1. gaseous WF4(NH2), name: amidotetrafluorotungsten: ωB97M-V without VV10//ωB97X-D3(BJ) dipole moment 2.57 D